DFT results

formula  space group  case  functional  remark  result
Ti(N(CH3)2)2Cl2 adsorbed on Si-terminated C54-TiSi2(111)  -  -  rev-vdW-DF2  this method missed its lab check on binding energies  adsorption free energy in the harmonic approximation at 200 °C and 10 Pa 0.01 eV; adsorption free energy in the harmonic approximation at 300 °C and 10 Pa 0.36 eV; adsorption free energy in the harmonic approximation at 400 °C and 10 Pa 0.70 eV
clean (0001) facet of Ru  -  tricarbonyl(2,3-dimethylbutadiene)ruthenium adsorbed on a full inhibitor layer of ethanol (bound by EtOH → C2H5O* + ½ H2; 5.7 per nm²), less one molecule per cell,, 1.57 nm² cell  r2SCAN+rVV10  not checked against measurements; it binds more strongly between the inhibitors  non-dissociative adsorption energy (negative if bound) -0.44 eV
gaseous Ag(dmae)  -  name: (2-dimethylaminoethoxo)silver  ωB97M-V without VV10//ωB97X-D3(BJ)  -  electric dipole moment 5.44 D
YMgCu4  F-43m  -  r2SCAN + SOC  not checked against measurements  ρ₀λ product (constant mean free path approximation) 13.2 ×10⁻¹⁶ Ω m²
monoclinic hafnium(IV) oxide  #14  $\mathrm{Vac_{O}}$-$\mathrm{La_{Hf}}$ pair, on the O site with 3 Hf neighbours at a mean 2.08 Å, net spin 0 μB at charge -1 and 1 μB at charge -2  DD-r2SCAN  the host also self-traps holes; such values missed their lab check  vertical PL energy, valence band hole captured by the defect at q = -2 5.13 eV
V_OH defect (one H inside an O vacancy) in amorphous InGaZnO$_{4}$  -  -  DD-PBE0  a learned potential made the glass; not checked against measurements; leaves out sites that trap nothing; some of its traps are shallow in r2SCAN, and may ionise in a larger cell  standard deviation of the (+1/-1) charge transition level over sites 0.25 eV; transition energy E(+1/-1), standard deviation over sites, after any downhill jump in each charge state 0.26 eV
an extra Cs atom in hydrogenated amorphous silicon carbonitride (SiCN:H) with 39% H  -  charge +1, mean over cells  DFT (r2SCAN)  not checked against measurements; the glass is a bond-switching model  ΔE‡ for 10 Å migration from the lowest-energy site 1.08 eV
gas-phase dissociation SiMe2(iBu)⁻ → SiMe(iBu)⁻ + CH3  -  -  ωB97M-V//ωB97X-D3(BJ)  not checked against measurements  fragmentation energy at 0 K 3.18 eV
AlHMe2 adsorbed on amorphous Al2O3 with 7.2 OH per nm²  -  coverage 0.90 per nm², intact  RPBE-D3//r2SCAN+rVV10  not checked against measurements; one small patch, and a learned potential made the glass; counts from the monomer, though the vapour can be largely dimers; the surface is metastable, as it has a lower form; a bond of the surface opens  binding energy to the surface (negative if bound) -1.77 eV
clean (0001) facet of Co  -  reaction Ru(EtCp)2 → C14H17Ru* + H* (by C-H scission; Ru(EtCp)2 = bis(ethylcyclopentadienyl)ruthenium) at a full inhibitor layer of acetic acid (bound by AcOH → C2H3O2* + ½ H2; 6.8 per nm²), less one molecule per cell,, 1.47 nm² cell  r2SCAN+rVV10  not checked against measurements  E$_{TS}$ relative to the separated reactants 0.89 eV; surface reaction barrier starting from the adsorbed state 1.27 eV; inhibitor-induced shift in transition-state energy (inhibited minus uninhibited surface, each at its best site) 1.51 eV; energy of the adsorbed products relative to the separated reactants 0.25 eV
2H-molybdenum(IV) telluride  -  $\mathrm{Sb_{Mo}}$  DD-RSH-CAM  this method missed its lab check  highest stable charge state 1 e
O at an interstitial site in amorphous In-Ga-Zn oxide (In:Ga:Zn = 2:1:3 at. ratio)  -  at a site where it rests at charge 0 as a peroxide ion, with O bonded to Zn at 1.95 Å, Zn at 2.13 Å, In at 2.24 Å, and O bonded to Zn at 2.02 Å, Ga at 2.16 Å, Zn at 2.47 Å  HSE06 (relaxed in HSE06)  a learned potential made the glass; not checked against measurements, and a related check on crystals missed; one site in one model; includes a lasting rearrangement of the glass; a lower form of another sort isn't counted  (2−/−) defect level below the bottom of the conduction band 1.22 eV; (2−/−) defect level above the top of the valence band 1.02 eV
In-Zn-O in the amorphous phase (In:Zn at. ratio 1:3)  -  Zn atom (bonded to 5 O at 1.92 to 2.17 Å), defect-free, quenched sample 3  DFT (r2SCAN)  such values missed their lab check; a learned potential made the glass  ⁶⁷Zn quadrupole coupling C_Q (eQV_zz/h) -10.8 MHz; η$_{Q}$ 0.59
Cu  Fm-3m  in compression along [110], other stresses relaxed  DFT (r2SCAN)  -  ρv² of the softest acoustic phonon as q → 0 (compressive strain ε = 4%) 11.3 GPa; ρv² of the softest acoustic phonon as q → 0 (compressive strain ε = 6%) 1.1 GPa
bare RuAl(110) surface  -  Cl atom (in Cl3Nb; bonded to Nb, and to Ru of the surface) of reacted NbCl5 (split into Cl3Nb (on Al and Ru) and 2 × Cl (on Al and Ru)), coverage 1.00 per nm²  r2SCAN ΔSCF on r2SCAN+rVV10 geometries  its lab check passed, but had no case like this; other products may be lower  binding energy of the Cl 2p3/2 photoemission line (zero at the Fermi level, calibrated using one measured line) 198.74 eV
ferroelectric Pca2_1 Hf$_{0.5}$Zr$_{0.5}$O$_{2}$(001) film sandwiched between Re(0001) electrodes under short-circuit conditions  -  8 cation planes thick, ordered alloy, hcp Re strained to fit the film, abrupt single-domain model, polarization counted from cubic fluorite  TASK on r2SCAN+rVV10 geometries  the same calculation in r2SCAN+rVV10 missed its lab check; the electrode is strained by up to 5.5%; includes any change in the interface's bonding  change in the interfacial barrier E$_{C}$ − E$_{F}$ on ferroelectric switching (P away from minus toward the electrode) -0.67 eV
isolated neutral Cr–Se atom pair  -  lowest electronic state found, spin-unrestricted  scalar-relativistic r2SCAN  spin-contaminated, so the true ground state's may differ  net number of unpaired spins at a separation of 2 Å 4
gas-phase reaction GeMe3(NHiPr) → GeMe3(NH2) + propene  -  -  CCSD(T)//PBE0-D3(BJ)  not checked against measurements  single-step barrier height in enthalpy at 298 K 269.2 kJ/mol
Ni-terminated δ-Ni2Si(100) with a flat, clean surface  -  cut with its top layer 0.63 Å above the next (Ni) layer, termination variant 1, primitive surface cell  DFT (r2SCAN)  not checked against measurements  fraction of electrons undergoing interband reflection 0.32
hydroxyl-covered monoclinic ZrO$_{2}$($\bar{1}$11) with a bridging OH density of 4.5 × 10¹⁴ cm⁻²  -  C atom (in C3H9Si; bonded to 3 H and Si; one of 3 alike) of the adsorbed product of the step O-H* + SiMe3(NMe2) → O-SiMe3* + HNMe2, coverage 0.75 per nm²  r2SCAN+rVV10  the product may have lower forms  smallest bonded C–H distance 1.09 Å; largest bonded C–H distance 1.10 Å; C–Si bond length 1.87 Å; perpendicular height above the outermost heavy atom of the adsorbate-free substrate 2.0 Å
Hf(OEt)4 adsorbed on 4H-SiC(0001), with one OH on each top Si atom  -  coverage 0.56 per nm², reacted: HfC8H21O4 (with H from the surface, on O)  rev-vdW-DF2//r2SCAN+rVV10  not checked against measurements; an idealized termination; counts from the monomer, though the vapour can be largely dimers; other products may be lower  adsorption energy of the reacted state relative to the gas-phase molecule (negative if exothermic) -1.58 eV
the gas-phase dissociative electron attachment e⁻ + SiMe(SiH3) → Si(SiH3) + CH3⁻  -  -  PBE0-D3(BJ)//ωB97X-D3(BJ)  not checked against measurements  0 K thermochemical threshold energy 3.05 eV
gas-phase reaction PtMe2(tmeda) → PtMe2 + tmeda  -  tmeda: tetramethylethylenediamine  a collision-limit estimate on PBE0-D3(BJ)  not checked against measurements  common logarithm of an upper bound on the high-pressure-limit rate constant in s⁻¹ at 200 °C -1.9; common logarithm of an upper bound on the high-pressure-limit rate constant in s⁻¹ at 300 °C 1.9; common logarithm of an upper bound on the high-pressure-limit rate constant in s⁻¹ at 400 °C 4.6
the gas-phase dissociative electron attachment e⁻ + InMe(hfac) → InMe⁻ + hfac  -  hfac: hexafluoroacetylacetonato  r2SCAN-D4//ωB97X-D3(BJ)  not checked against measurements  0 K thermochemical threshold energy 2.61 eV